Computed values

Calculations on AgAl4Au4Sr2Zn [C2/m] with AM05 yield a mean density of states in a window of roughly ±0.4 eV centred on E_F of 0.333 states/eV per atom. With HSE06, we obtain for MgInGa4S8 [F-43m] a formation energy per atom of -0.73 eV atom⁻¹. Calculations on Bi2CaOS3 [Cm] with SevenNet-l3i5 (machine-learned potential) yield a volume of 25.4 Å3/atom. Calculations on MgTiN2 [R-3m] (+1% biaxial strain in the (0001) plane) with HSE06 yield a computed E_g of 1.37 eV. With r2SCAN, we obtain for AcClS [F-43m] (+1% biaxial strain in the (111) plane) a computed smallest valence-to-conduction band gap at the same k-point of 4.162 eV. Calculations on In2SSb [P4/mmm] with r2SCAN yield a formation energy per atom of -0.35 eV atom⁻¹. With r²SCAN+D3(BJ)-ATM, we obtain for AlBaCdPt2 [I-4m2] a formation energy per atom of -0.73 eV atom⁻¹. With PBEsol, we obtain for BeAg2SnSe4 [I-4] a computed smallest valence-to-conduction band gap at the same k-point of 0.364 eV. With CHGNet 0.3.0 (machine-learned potential), we obtain for AsNSr6 [C2/m] (-1% uniaxial strain along [100]) a lowest ω_opt(Γ) (< 0 if imaginary) of 35.26 cm^-1. Calculations on LaLuCu2O2Te2 [P4mm] with PBEsol (remark: without LO-TO splitting) yield a highest optical phonon frequency at Γ of 454 cm^-1. Calculations on MgZn3S4 [P3m1] (on the lattice of MgCd3S4) with HSE06 (remark: without LO-TO splitting) yield a highest optical phonon frequency at Γ of 314 cm^-1. Calculations on Cu2HfSTe2 [C2/m] with PET-OMat-S (machine-learned potential) (remark: without LO-TO splitting) yield a highest optical phonon frequency at Γ of 294 cm^-1. With PET-MAD-S 1.6 (machine-learned potential), we obtain for AlIn2NP2 [P3m1] (remark: without LO-TO splitting) a highest optical phonon frequency at Γ of 541 cm^-1. With r²SCAN+D3(BJ)+SOC, we obtain for ordered Ga0.5Al1.5NBi [Cmm2] a volume of 19.6 Å3/atom. With optB88-vdW, we obtain for AlPdRhTa [I4/mmm] a mean density of states in a window of roughly ±0.4 eV centred on E_F of 0.459 states/eV per atom and a TaRh2Al–TaPd2Al mixing energy (P4/mmm endmembers as reference) of -6.588 meV/atom. With r2SCAN, we obtain for NbRh2Ti5 [P-4m2] a volume of 15.9 Å3/atom.